Relaxed structures from a DFT study of Ca on Al's site next to Ga on Al's site in AlN (P63mc)

They can include metastable forms, forms that only their symmetry keeps from distorting, and reference structures, such as a clean host or a free molecule. Many lattices were held, and may come from another functional. Learned potentials proposed many of the starting structures, and made any amorphous part.

A supercell with the defect (78 Al, 1 Ca, 1 Ga and 80 N atoms, charge +1, net moment 2 μB), relaxed in HSE06:
160
Lattice="-12.4285 0 0 6.2142 -5.3817 9.9579 -1.5536 13.4542 0" pbc="T T T"
Al -12.416 1.801 0.029
Al -9.322 1.798 0.014
Al -10.873 4.481 0.001
Al -7.776 4.488 0.015
Al -4.66 4.486 0.025
Al -1.54 4.484 0.016
Al -12.423 7.175 0.01
Al -6.213 7.171 0
Al -10.873 9.864 0.011
Al -1.549 9.861 0.011
Al -3.116 12.543 0.019
Al -9.307 12.552 0.004
Al -6.21 12.556 0.029
Al -6.214 1.797 0.061
Al -3.11 1.8 0.073
N -10.874 -0.885 1.889
N -7.756 -0.889 1.897
N -4.657 -0.916 1.929
N -1.559 -0.894 1.91
N -9.32 1.793 1.906
N -6.231 1.809 1.943
N 0.008 1.796 1.917
N -10.872 4.474 1.896
N -7.767 4.483 1.906
N -4.659 4.481 1.913
N -1.549 4.479 1.905
N -9.314 7.164 1.891
N -6.211 7.168 1.898
N -3.109 7.163 1.892
N 0.003 7.175 1.917
N -10.875 9.866 1.93
N -7.76 9.864 1.893
N -4.662 9.864 1.893
N -1.548 9.864 1.929
N -3.088 1.81 1.952
Al -10.87 0.903 2.498
Al -7.769 0.902 2.506
Al -4.66 0.896 2.475
Al -1.547 0.901 2.508
Al -9.318 3.586 2.497
Al -6.216 3.595 2.514
Al -3.102 3.596 2.518
Al 0.004 3.589 2.503
Al -10.864 6.265 2.477
Al -7.762 6.274 2.491
Al -4.662 6.275 2.497
Al -1.559 6.27 2.483
Al -9.299 8.954 2.457
Al -6.21 8.962 2.478
Al -3.123 8.954 2.459
Al 0.002 8.959 2.5
Al -10.869 11.685 2.456
Al -7.764 11.656 2.49
Al -4.661 11.653 2.497
Al -1.552 11.681 2.464
N -9.315 -1.756 4.35
N -6.216 -1.796 4.389
N -3.102 -1.799 4.396
N 0 -1.761 4.359
N -7.765 0.903 4.399
N -4.661 0.896 4.387
N -1.552 0.904 4.401
N 1.558 0.903 4.399
N -9.313 3.582 4.393
N -6.21 3.594 4.406
N -3.111 3.592 4.406
N 0.001 3.59 4.399
N -7.759 6.271 4.39
N -4.661 6.277 4.397
N -1.57 6.265 4.37
N 1.573 6.259 4.363
N -9.293 8.951 4.355
N -6.209 8.96 4.378
N -3.13 8.953 4.355
N 0.001 8.973 4.474
Al -10.816 9.901 4.819
Al -1.609 9.898 4.834
Al -7.754 -0.882 4.966
Al -4.659 -0.893 4.97
Al -1.562 -0.882 4.967
Al 1.557 -0.887 4.961
Al -9.314 1.795 4.986
Al -6.205 1.798 4.977
Al -3.114 1.796 4.977
Al 0.001 1.797 4.983
Al -7.764 4.48 4.987
Al -4.66 4.486 4.992
Al -1.557 4.476 4.992
Al 1.563 4.472 4.986
Al 0.004 7.095 4.963
Al -9.316 7.158 4.958
Al -6.213 7.17 4.979
Al -3.106 7.166 4.972
Al -7.75 9.865 4.95
Al -4.67 9.862 4.961
N -0.331 -3.389 6.745
N 3.42 -3.361 6.722
N -6.149 -3.561 6.849
N 0.003 6.939 6.806
N -3.128 -3.582 6.866
N -7.732 -0.864 6.871
N -4.657 -0.89 6.875
N -1.581 -0.866 6.87
N 1.554 -0.908 6.877
N -6.202 1.803 6.883
N -3.119 1.792 6.881
N 0.001 1.781 6.882
N 3.119 1.777 6.888
N -1.574 4.435 6.888
N 1.579 4.426 6.883
N -7.761 4.471 6.889
N -4.661 4.485 6.892
N -9.325 7.122 6.861
N -6.213 7.171 6.888
N -3.097 7.172 6.882
Ca 0.006 9.038 7.332
Al -6.194 -1.78 7.47
Al -3.117 -1.786 7.468
Al -0.039 -1.667 7.51
Al 3.149 -1.656 7.512
Al -7.743 0.924 7.477
Al -4.661 0.897 7.471
Al -1.568 0.926 7.47
Al 1.555 0.913 7.471
Al -6.207 3.588 7.478
Al -3.121 3.573 7.479
Al 0.001 3.576 7.466
Al 3.123 3.567 7.481
Al -1.551 6.219 7.47
Al 1.552 6.208 7.469
Al -7.76 6.253 7.475
Al -4.66 6.266 7.477
Ga -9.217 8.922 7.513
Al -3.212 8.929 7.505
Al -6.206 8.958 7.475
N -4.659 -4.481 9.367
N -1.549 -4.482 9.375
N 4.661 -4.483 9.433
N -6.213 -1.8 9.366
N -3.104 -1.797 9.365
N 0 -1.793 9.377
N 3.11 -1.793 9.378
N -4.662 0.892 9.374
N -1.552 0.893 9.367
N 1.555 0.887 9.366
N 4.669 0.893 9.375
N -6.211 3.588 9.384
N -3.111 3.584 9.383
N 0.003 3.579 9.367
N 3.116 3.58 9.383
N -7.77 6.277 9.378
N -4.656 6.279 9.379
N -1.548 6.274 9.371
N 1.556 6.272 9.37
N 1.556 -4.471 9.555
Al -3.106 1.787 9.956
Al 3.109 1.784 9.957
Al -1.547 4.48 9.953
Al 1.553 4.479 9.954
Al -6.213 7.179 9.953
